Formula  Symmetry  Case  Functional  Remark  Result
Ca4Al6O12Te  I-43m  electrons  HSE06 with spin–orbit coupling  -  Seebeck coefficient at 600 K (doping 1e+18 per cm³) -464 μV/K; Seebeck coefficient at 600 K (doping 1e+19 per cm³) -269 μV/K; Seebeck coefficient at 600 K (doping 1e+20 per cm³) -104 μV/K
tetragonal Ga2GeS  I-42d, tetragonal  electrons as charge carriers  HSE06 with spin–orbit coupling  -  Seebeck coefficient at 600 K (doping 1e+18 per cm³) -302 μV/K; Seebeck coefficient at 600 K (doping 1e+19 per cm³) -148 μV/K; Seebeck coefficient at 600 K (doping 1e+20 per cm³) -131 μV/K
BiGaCl4  C2/c  holes  HSE06 with spin–orbit coupling  -  Seebeck coefficient at 600 K (doping 1e+18 per cm³) 742 μV/K; Seebeck coefficient at 600 K (doping 1e+19 per cm³) 543 μV/K; Seebeck coefficient at 600 K (doping 1e+20 per cm³) 346 μV/K; Seebeck coefficient at 600 K (doping 1e+21 per cm³) 156 μV/K
rhombohedral Ag8SF6  R-3, rhombohedral  hole-type charge carriers  r2SCAN with spin–orbit coupling  The undoped crystal's own electrons and holes change the coefficient by 10 μV/K or more up to 10¹⁸ per cm³ at 300 K, up to 10²⁰ at 600 K and up to 10²⁰ at 900 K, and the second set's often at heavier doping and lower temperature too. Those values, of which some even have their sign reversed, hang on the gap, and on giving electrons and holes the same relaxation time. r2SCAN usually makes a gap too narrow. HSE06 gives these bands a gap of 1.08 eV  Seebeck coefficient at 600 K (doping 1e+18 per cm³) -157 μV/K; Seebeck coefficient at 600 K (doping 1e+19 per cm³) 74 μV/K; Seebeck coefficient at 600 K (doping 1e+20 per cm³) 340 μV/K; Seebeck coefficient at 600 K (doping 1e+21 per cm³) 162 μV/K
tetragonal BaSr2Hf2O7  I4/mmm, tetragonal  electrons as charge carriers  HSE06 with spin–orbit coupling  -  Seebeck coefficient at 600 K (doping 1e+18 per cm³) -542 μV/K; Seebeck coefficient at 600 K (doping 1e+19 per cm³) -345 μV/K; Seebeck coefficient at 600 K (doping 1e+20 per cm³) -154 μV/K; Seebeck coefficient at 600 K (doping 1e+21 per cm³) -43 μV/K
tetragonal Zn2PtO4  P4322, tetragonal  hole-type charge carriers  HSE06 with spin–orbit coupling  -  Seebeck coefficient at 600 K (doping 1e+18 per cm³) 765 μV/K; Seebeck coefficient at 600 K (doping 1e+19 per cm³) 567 μV/K; Seebeck coefficient at 600 K (doping 1e+20 per cm³) 369 μV/K; Seebeck coefficient at 600 K (doping 1e+21 per cm³) 180 μV/K
rhombohedral ScHCl  R-3m, rhombohedral  electrons as charge carriers  HSE06 with spin–orbit coupling  -  Seebeck coefficient at 600 K (doping 1e+18 per cm³) -33 μV/K; Seebeck coefficient at 600 K (doping 1e+19 per cm³) -34 μV/K; Seebeck coefficient at 600 K (doping 1e+20 per cm³) -37 μV/K; Seebeck coefficient at 600 K (doping 1e+21 per cm³) -51 μV/K
HfCoAs  Pnma  holes  HSE06 with spin–orbit coupling  -  Seebeck coefficient at 600 K (doping 1e+18 per cm³) -47 μV/K; Seebeck coefficient at 600 K (doping 1e+19 per cm³) -45 μV/K; Seebeck coefficient at 600 K (doping 1e+20 per cm³) -29 μV/K; Seebeck coefficient at 600 K (doping 1e+21 per cm³) 78 μV/K